Calculated properties

Formula, Case, Functional, Remark, Result
W substituting for Ir at the Σ5 (310)[001] symmetric tilt grain boundary in CsCl-type IrAl, one solute atom per 0.85 nm², RPBE, not checked against measurements, "ΔE_seg for the lowest-energy segregation site, bulk IrAl substitutional reference (negative = attractive) -0.45 eV"
Al substituting for Ir at the coincidence interface of IrAl(110) with Ta-terminated WC-type TaN(0001), "one antisite atom per 1.14 nm², matched at 9:16 surface cells, rotated by 5.9°, TaN strained by -0.4% and -4.2%", r2SCAN, "not checked against measurements; an idealized interface, with no sites tried inside the TaN", "ΔE_seg for the lowest-energy segregation site, bulk IrAl substitutional reference (negative = attractive) -0.60 eV"
Ir substituting for Al at the metastable form of the coincidence interface of IrAl(110) with O-terminated α-quartz SiO2(0001), "substituting for Al 3.6 Å from the interface plane, one antisite atom per 1.27 nm², matched at 10:6 surface cells, rotated by 0°, SiO2 strained by 1.4% and -0.6%", r2SCAN, "not checked against measurements; an idealized interface, with no sites tried inside the SiO2; the partner has distorted; the clean interface may be only metastable; the host has moments that may be an artifact", segregation energy relative to a substitutional site in bulk IrAl (negative = favorable segregation) -0.72 eV